Calculated properties

| Compound | Symmetry | Functional | Remark | Result |
|---|---|---|---|---|
| Ca3Pt5Al6 | Pmmn | r²SCAN | - | Pt 5d electron count per atom (filled states) 9.2; occupied Pt 5d band center relative to the Fermi level -3.80 eV; Al 3p electron count per atom (filled states) 2.3; occupied Al 3p band center relative to the Fermi level -3.46 eV |
| Cu-Pt-Ga compound Cu$_2$PtGa | P2$_1$/m, no. 11 | r²SCAN | - | g(E$_F$) 0.25 per eV per atom |
| o-MAX TiMo$_2$AlC$_2$ | - | r²SCAN | metallic, and in good metals electrons carry most of the heat | electron thermal conductivity k$_e$ at 300 K (WF law) 14 W/(m K); Pugh's ratio B/G 1.67; speed of sound (longitudinal) 7.93 km/s; transverse speed of sound 4.57 km/s; v$_m$ 5.08 km/s; Θ$_D$ 659 K; minimum lattice contribution to the thermal conductivity 1.8 W/(m K) |
| DyIBr2 | C2/m | r2SCAN+rVV10 | - | Dy 5d electron count per atom (filled states) 1.8; I 5p electron count per atom (filled states) 5.3; occupied I 5p band centre relative to the VBM -0.88 eV; Br 4p electron count per atom (filled states) 5.3; occupied Br 4p band centre relative to the VBM -1.80 eV |
| Sc-Ni-In compound Sc$_3$NiIn$_5$ | P$\bar{6}$2m, no. 189 | r²SCAN | - | atomic volume 21.2 Å³ per atom |
| MgHf6Zr | Amm2 | r²SCAN | - | g(E$_F$) 0.61 per eV per atom |
| Ba$_3$GeTe$_4$ | Pmn2$_1$, no. 31 | r2SCAN+rVV10 | - | electron effective mass m$_e$* along the c direction 0.32 mₑ; b-axis electron effective mass 0.32 mₑ |
| Nb-W-Co compound NbWCo | Fddd, no. 70 | r²SCAN | - | interband contribution to ε$_2$ at 0.5 eV 107; interband contribution to ε$_2$ at 0.75 eV 66; interband contribution to ε$_2$ at 1 eV 54; interband contribution to ε$_2$ at 1.25 eV 45; interband contribution to ε$_2$ at 1.5 eV 37; interband contribution to ε$_2$ at 2 eV 31 |
| BaLaS$_2$F | P4/nmm, no. 129 | r2SCAN+rVV10 | - | electron density-of-states effective mass 0.98 mₑ; N$_c$ at 300 K 2.4e+19 cm⁻³; energy offset of the second conduction band from the first 0.64 eV; effective mass (holes) 2.1 mₑ; m*$_{DOS}$,h 5.6 mₑ; N$_v$ at 300 K 3.4e+20 cm⁻³ |
| ThOsH$_6$ (thorium osmium hydride) | R$\bar{3}$m, no. 166 | r²SCAN | - | atomic volume 8.7 Å³ per atom |
| Ca-Pd-Zn compound CaPd$_2$Zn | R$\bar{3}$m, no. 166 | r²SCAN | - | plasma energy 5.85 eV; v$_F$,rms 8.37 ×10⁵ m/s; ρ$_0$ × λ 12.8 ×10⁻¹⁶ Ω m²; plasma frequency along the direction where it is lowest 4.46 eV; ω$_p$,max 6.43 eV; ρλ product along the best axis 10.6 ×10⁻¹⁶ Ω m² |
| Sr-Ir-Ga compound SrIrGa$_2$ | Cmcm, no. 63 | r²SCAN | - | elastic stiffness C44 31.0 GPa; elastic stiffness C55 57.9 GPa; elastic stiffness C66 19.5 GPa |
| W$_2$Mn$_3$Si (tungsten manganese silicide) | P6$_3$/mmc, no. 194 | r²SCAN | - | Bader partial charge averaged over W sites 0.26 e; Bader partial charge averaged over Mn sites 0.00 e; Bader partial charge averaged over Si sites -0.53 e |
| La5ScMg2 | I4/mmm | r²SCAN | - | ρλ product along the least favorable axis 24.7 ×10⁻¹⁶ Ω m² |
| Sr$_3$Au$_4$P$_2$ (strontium gold phosphide) | C2/m, no. 12 | r²SCAN | - | free-carrier plasma energy without interband screening 3.73 eV; minimum unscreened plasma energy over polarizations 0.66 eV; energy of the lowest plasmon mode 12.46 eV; total solar absorptance of an opaque surface 57 %; visible light transmission (VLT) through a 10 nm film 27 %; energy width ΔE of the hyperbolic window 0.89 eV |
| Sr-Mg-Au compound Sr$_2$MgAu$_7$ | P$\bar{4}$m2, no. 115 | r²SCAN | - | g(E$_F$) 0.45 per eV per atom |
| CrAsTe | P2$_1$3, no. 198 | r²SCAN | - | mean Cr Bader volume 12.2 Å³; mean As Bader volume 24.0 Å³; mean Te Bader volume 29.1 Å³ |
| RbCaZnF$_6$ (rubidium calcium zinc fluoride) | Imma, no. 74 | HSE | - | max abs(m) in Zn atomic spheres 0.30 μB; max abs(m) in F atomic spheres 0.17 μB |
| Er$_2$B$_2$O$_5$Cl$_2$ | Pbam, no. 55 | r²SCAN | - | Bader partial charge averaged over Er sites 2.25 e; Bader partial charge averaged over B sites 2.42 e; Bader partial charge averaged over O sites -1.57 e; Bader partial charge averaged over Cl sites -0.75 e |
| InGaHfF$_6$ (indium gallium hafnium fluoride) | C2, no. 5 | r²SCAN | - | electron density-of-states effective mass 4.1 mₑ; N$_c$ at 300 K 2.1e+20 cm⁻³; energy offset of the second conduction band from the first 0.02 eV; effective mass (holes) 2.0 mₑ; m*$_{DOS}$,h 2.1 mₑ; N$_v$ at 300 K 7.9e+19 cm⁻³ |
| Li$_2$MnGe$_3$O$_8$ | R$\bar{3}$m, no. 166 | r2SCAN+U | - | hole eff. mass (ab plane) 17 mₑ |
| LiCd$_2$MoF$_8$ (lithium cadmium molybdenum fluoride) | Cmmm, no. 65 | r2SCAN+U | - | local magnetic moment on Mo 1.76 μB |
| Ag-In-Ga compound AgInGa$_6$ | Pmm2, no. 25 | r²SCAN | - | g(E$_F$) 0.30 per eV per atom |
| Ba2In2As2P | C2/m | r2SCAN+rVV10 | - | plasma energy 2.05 eV; v$_F$,rms 3.82 ×10⁵ m/s; ρ$_0$ × λ 48.4 ×10⁻¹⁶ Ω m²; plasma frequency along the direction where it is lowest 1.30 eV; ω$_p$,max 2.65 eV; ρλ product along the best axis 31.8 ×10⁻¹⁶ Ω m² |
| schafarzikite-type zinc antimonite | - | r²SCAN | - | elastic stiffness C11 60.3 GPa; elastic stiffness C12 50.5 GPa; elastic stiffness C13 35.9 GPa; elastic stiffness C33 132 GPa; elastic stiffness C44 19.6 GPa; elastic stiffness C66 31.2 GPa |
| Ti-Co-Pd-Sn compound TiCoPdSn | F$\bar{4}$3m, no. 216 | r²SCAN | - | free-carrier plasma energy without interband screening 2.22 eV; energy of the lowest plasmon mode 14.19 eV; total solar absorptance of an opaque surface 50 %; visible light transmission (VLT) through a 10 nm film 31 %; mean imaginary dielectric constant ε₂ due to interband transitions at wavelengths of 800 to 2500 nm 31 |
| CaCuF$_4$ (calcium copper fluoride) | Pnc2, no. 30 | r²SCAN | - | spontaneous magnetization 0.16 T |
| Ta$_2$VTe$_2$Se$_4$ | P3m1, no. 156 | r2SCAN+rVV10 | - | V$_{zz}$(V) -4.12 ×10²¹ V/m²; EFG asymmetry parameter η at the V site 0.00; magnitude of C$_Q$(V) 5.19 MHz; position of the highest-frequency peak in the vanadium NQR spectrum 1.11 MHz |
| BaSrInSbO$_6$ | F$\bar{4}$3m, no. 216 | r²SCAN | - | ΔH$_f$ -2.39 eV atom⁻¹ |
| Li2CrVO4 | P2/m | r2SCAN+U | - | calculated minimum vertical gap between the valence and conduction bands 1.48 eV |
| Ca$_2$Rh$_3$CuAs$_4$ (calcium rhodium copper arsenide) | P$\bar{4}$m2, no. 115 | r²SCAN | - | interband contribution to ε$_2$ at 0.5 eV 72; interband contribution to ε$_2$ at 0.75 eV 42; interband contribution to ε$_2$ at 1 eV 27; interband contribution to ε$_2$ at 1.25 eV 20; interband contribution to ε$_2$ at 1.5 eV 17; interband contribution to ε$_2$ at 2 eV 8.4 |
| FePd3As2 | C2/m | r²SCAN | - | Fe 3d electron count per atom (filled states) 6.8; occupied Fe 3d band center relative to the Fermi level -2.38 eV; Pd 4d electron count per atom (filled states) 9.2; occupied Pd 4d band center relative to the Fermi level -3.13 eV; As 4s electron count per atom (filled states) 1.6; occupied As 4s band center relative to the Fermi level -12.00 eV |